compound, symmetry, method, K0 [GPa]
TiWCoCu, #47, MACE-MPA-0 (machine-learned potential), 189
V4InC2Sb, #187, SevenNet-0 (machine-learned potential), 152
ScTiMn4, #216, DFT (PBEsol), 203
ZrFe5, #216, MACE-MPA-0 (machine-learned potential), 163
LuIn2AuO6, P-1, DFT (PBEsol), 136
Hf3Ir2Cu, #123, DFT (PBEsol), 190
ZnAlB4, #71, DFT (PBEsol), 191
CsCdTlCl6, P312, DFT (PBEsol), 15
Mo7Ir, Pm-3, DFT (PBEsol), 290
BaCaLa2Au, #123, DFT (PBEsol), 32
Ga3PAsSb, #8, DFT (r2SCAN), 70
SrCaNCl, P-3m1, SG4, 56